DFT results

formula	symmetry	theory	static permittivity
GeMgNa2O4	No. 7	r²SCAN	5.4